First-principles data

L10 AgAu (P4/mmm), -1% uniaxial strain along [100] by EAM (force field) -> energy relative to the unstrained structure 0.635 meV/atom, axial stress under uniaxial loading (tensile positive) -1.241 GPa
ordered Ga1.5Al0.5NSb (Cmm2) by DFT (PBEsol) -> volume 18.4 Å^3/atom